Computed values

We ran PBEsol on 2H delafossite CuAlO2 (+1.5% biaxial strain in the (10-10) plane) and found that its total energy per atom referenced to zero strain is 5.942 meV/atom and its mean in-plane normal stress in the tension-positive convention is 6.777 GPa.
We ran HSE06 on PbZn3Te4 (R3m) and found that its atomic volume is 32.8 A^3/atom.